DFT results

TiHfCN (R3m), point defect V_C^{×}, 28-atom cell, chemical potentials of the pure elements | LAK (remark: doubtful: it includes the strain energy of another functional's geometry) | E_f 1.8 eV
SC16 GaAs (Pa-3), point defect V_Ga^{×}, 32-atom supercell, Ga-rich conditions | PBE | E_f 1.8 eV